Calculated properties

Formula & Symmetry & Functional & Formation energy [eV per atom] \\
\hline
LiCu2GaTi2O8 & Imm2 & r2SCAN+U & -2.2 \\
tetragonal magnesium zinc nitride Mg$_{2}$ZnN$_{2}$ & No. 139 & r2SCANh & -0.6 \\